crystal  system  functional  remark  result
low-density amorphous structure of InGaZnO₄ at 5.24 grams per cubic centimetre  H atom (neighbours Zn at 1.65 Å (which has 3 O), Ga at 1.96 Å (3 O); nearest O at 2.52 and 2.55 Å) at an O vacancy holding one H (charge -1; as H on metal; the missing O was bonded to 2 Ga and 1 Zn; nearest metals Ga at 1.4 Å, Ga at 1.4 Å, Zn at 1.9 Å, Ga at 3.8 Å and In at 3.8 Å)  LAK on r²SCAN geometries  such values missed their lab check, which had only other elements; a learned potential made the glass; metals trap two of the electrons, and in HSE06 such forms are almost never as stable as charge +1  C_Q(²H) 0.042 MHz; quadrupolar asymmetry parameter η_Q 0.57
BH₂N(CH₃)₂* → BHN(CH₃)₂* + H* on Mo(111)  -  rev-vdW-DF2  this method missed its lab check  transition-state energy relative to the adsorbed reactant 0.19 eV; apparent activation barrier, referenced to the gas-phase reactant -1.74 eV
reaction Ru(dmbd)* → Ru(CH3C(CH2)C(CH2)CH2)* + H* on Ru(10-15)  dmbd: 2,3-dimethylbutadiene  rev-vdW-DF2  this method puts whole depositions too far uphill  reaction energy relative to isolated adsorbed species, without coadsorbate interactions -0.60 eV
3C-carborundum  V_Si-O_C associate, 3C polytype, charge +1, spin 3/2, about C3v symmetry, nucleus: Si with 4 C at 1.88 to 1.89 Å, 4.6 Å from the atom with the most spin, mean of 3 alike  r²SCAN on HSE06 geometries  a state with opposed spins is lower; not HSE06's ground state; the isotropic part lacks core polarization  isotropic part of the ²⁹Si hyperfine tensor -2.26 MHz; anisotropic HF interaction constant b for ²⁹Si (defined by A∥ = a + 2b) -0.50 MHz